{"formula": "rock-salt HfN", "sg": "Fm-3m", "case": "Se substituting for N, 1 in 16", "xc": "optB88-vdW", "density of states within about 0.4 eV of the Fermi level [states/eV per atom]": 0.300}
{"formula": "Li", "sg": "Im-3m, #229", "case": "C_i (q = 0) defect, 54-atom cell", "xc": "WC", "density of states within about 0.4 eV of the Fermi level [states/eV per atom]": 0.462}
{"formula": "MoReS2Te2", "sg": "Imm2", "case": "Br substituting for Te (next to 1 Mo and 2 Re), 1 in 8", "xc": "GGA-PBEsol", "density of states within about 0.4 eV of the Fermi level [states/eV per atom]": 0.330}
{"formula": "Mg2Ag", "sg": "I4/mmm", "case": "In substituting for Mg, 1 in 18", "xc": "GGA-PBEsol", "remark": "doubtful", "density of states within about 0.4 eV of the Fermi level [states/eV per atom]": 0.257}
{"formula": "AlB2-type TaB2", "sg": "P6/mmm, #191", "case": "P_B defect, under +0.75% of biaxial strain in the (0001) plane, 25% P", "xc": "GGA-PBE", "density of states within about 0.4 eV of the Fermi level [states/eV per atom]": 0.335}
{"formula": "TiNb2CN2", "sg": "Imm2", "case": "Hf substituting for Nb (site 1 of 2), 25% Hf", "xc": "PBEsol+SOC", "density of states within about 0.4 eV of the Fermi level [states/eV per atom]": 0.373}
{"formula": "TiSnTe4", "sg": "P3m1, #156", "xc": "LDA", "density of states within about 0.4 eV of the Fermi level [states/eV per atom]": 0.614}
{"formula": "Mg6AlSn", "sg": "P-6m2, #187", "case": "In_Mg defect (site 2 of 2), 1 in 18", "xc": "r²SCAN", "density of states within about 0.4 eV of the Fermi level [states/eV per atom]": 0.381}
{"formula": "LiAu", "sg": "R-3m, #166", "xc": "GGA-PBEsol", "density of states within about 0.4 eV of the Fermi level [states/eV per atom]": 0.226}
{"formula": "TaNb2N3", "sg": "P-6m2, #187", "xc": "r²SCAN", "density of states within about 0.4 eV of the Fermi level [states/eV per atom]": 0.083}
{"formula": "TaMoSe4", "sg": "P-3m1, #164", "case": "Bi_Se defect (site 1 of 4), 12.5% Bi", "xc": "LDA", "remark": "doubtful: the average over energy may be far from the value at the Fermi level itself, and can even change the other way", "density of states within about 0.4 eV of the Fermi level [states/eV per atom]": 0.296}
{"formula": "WGeSi", "sg": "Amm2, #38", "case": "In_Ge defect (next to 5 Ge and 5 W), 1 in 8", "xc": "GGA-PBEsol", "density of states within about 0.4 eV of the Fermi level [states/eV per atom]": 0.240}